Simulation summary

Formula; Case; Theory; Remark; log10 uptake rate on Ru(0001) minus log10 uptake rate on SiOCH at 150 °C; log10 uptake rate on Ru(0001) minus log10 uptake rate on SiOCH at 250 °C; log10 uptake rate on Ru(0001) minus log10 uptake rate on SiOCH at 350 °C
clean Ru(0001) vs. methylated amorphous SiO2 as a proxy for SiOCH, with Si-CH3 and OH densities of 2.8 and 1.4 nm⁻²; "initial uptake of bis(2,4-dimethylpentadienyl)ruthenium after the inhibitor acetylacetone (enol) (100 Pa; a layer with a one-molecule gap in each cell wherever it stays), gas-phase precursor at a pressure of 10 Pa"; transition-state theory on r2SCAN+rVV10 (no better than guessing on published processes); "this method missed its lab check on sticking probabilities; first steps on ideal surfaces, not a film's selectivity; one patch of a glass that a learned potential made; the slab may have a lower form; this approach missed its lab check on selectivity; uptake on Ru(0001) may be too high; uptake on SiOCH may be too low"; 10.4; 8.1; 6.5